Simulation summary

| Crystal | Space group | System | Functional | Result |
|---|---|---|---|---|
| WC-type NbN | P-6m2 | (11-20) surface, 8.8 Å film | DFT-PBEsol | surface energy σ 3.23 J/m² |
| lead bromide PbBr2 | R-3m | freestanding sheet, 1 layer | rVV10 | electron affinity χ 4.45 eV |
| BaSrSnTiO6 | Pmmm | - | DFT-PBE | hole effective mass mh* harmonically averaged over directions 1.101 m₀ |
| Pt2Cd3Ga intermetallic | Pn-3m | - | PET-OMAD-S (machine-learned potential) | bulk modulus 100 GPa |